Computed values

| Crystal | Functional | VBO (film − the substrate) [eV] | CBO (film − the substrate) [eV] |
|---|---|---|---|
| F-43m GaN(110) with a Fm-3m NaBr(100) overlayer | r2SCAN+rVV10 with HSE06 band edges | -0.794 | 1.54 |
| P6_3/mmc WSe2(0001) with a P6_3/mmc GaS(0001) overlayer | r2SCAN+rVV10 with HSE06 band edges | -1.01 | -0.152 |
| Ibam SiSe2(110) with a Fm-3m CaSe(100) overlayer, fit 2 | r2SCAN+rVV10 with HSE06 band edges | 1.68 | 1.87 |
| F-43m ZnTe(110) on P21/c As2Se3(010) | r2SCAN+rVV10 with HSE06 band edges | 0.666 | 0.735 |
| P-31m SrSb2O6(11-20) with a Fm-3m SrF2(111) overlayer | r2SCAN+rVV10 with HSE06 band edges | -1.67 | 2.54 |
| P4_2/mnm GeO2(100) with a Fm-3m KCl(100) overlayer | r2SCAN+rVV10 with HSE06 band edges | 1.83 | 4.68 |
| Fm-3m MnO(100) with a Fm-3m BaO(100) overlayer | r2SCAN+rVV10 with HSE06 band edges | -0.200 | 0.0178 |
| Fddd RuAl2(111) with a P2_13 RuSi(100) overlayer | r2SCAN+rVV10 with HSE06 band edges | -0.554 | -0.452 |
| P-4m2 CdZnTe2(001) [zincblende (100)] with a Fm-3m NaI(100) overlayer | r2SCAN+rVV10 with HSE06 band edges | -1.82 | 1.12 |
| Pmc2_1 AlGaN2(100) [wurtzite (11-20)] with a P4_12_12 SiO2(101) overlayer, fit 2 | r2SCAN+rVV10 with HSE06 band edges | -1.75 | 1.42 |
| I4/mmm Ba2PbO4(110) on F-43m CdTe(110) | r2SCAN+rVV10 with HSE06 band edges | -1.65 | -0.534 |
| Fm-3m Na2Te(111) with a P4_2/mnm GeO2(101) overlayer | r2SCAN+rVV10 with HSE06 band edges | -2.46 | -1.43 |